Calculated properties

| Formula | System | Functional | Remark | Result |
|---|---|---|---|---|
| an O vacancy with added F near the interface of Si4O5N2 on Si(001) | 1.5 Å into the amorphous Si4O5N2 from interface 1 | HISS | one site in one model; the passivant doesn't stay bonded at the defect; not checked against measurements | binding energy relative to an isolated F atom with the Fermi level at the Si conduction band minimum (positive = bound) 4.54 eV |
| defect complex of an oxygen vacancy and an added fluorine atom near the a-HfO2/a-SiO2 heterointerface | d_int = 2.7 Å (in a-HfO2, from interface #1) | HISS | one site in one model; includes a wider rearrangement of the stack; a lower structure may be missing; not checked against measurements | binding energy of F relative to a free F atom (positive if bound), Fermi level at the VBM of amorphous HfO2 2.15 eV; binding energy of F relative to a free F atom (positive if bound), Fermi level at midgap of amorphous HfO2 5.33 eV |
| O dangling bond (backed by one Si) with added F near the interface of SiO2 on Si(001) (model 2) | d_int = 3.8 Å (in a-SiO2, from interface #2) | HSE06 | one site in one model; its depth differs with its charge; the site was built around H, so may be tight; a lower structure may be missing; the passivant doesn't stay bonded at the defect; the defect moves or rebonds away from this site; not checked against measurements | energy released on binding a free F atom, with the defect in charge state -1 both before and after 2.69 eV; binding energy relative to an isolated F atom with the Fermi level at the Si valence band maximum (positive = bound) 2.69 eV; BE relative to gas-phase atomic F (E_F = (E_C + E_V)/2 of Si, positive = favorable binding) 2.69 eV; binding energy relative to an isolated F atom with the Fermi level at the Si conduction band minimum (positive = bound) 2.69 eV |
| F-decorated V_O near the interface of amorphous Al2O3 on SnO(001) | 2.7 Å deep in SnO, measured from interface 1 | HISS | one site in one model; its depth differs with its charge; not checked against measurements | energy released on binding a free F atom, with the defect in charge state 0 both before and after 4.52 eV |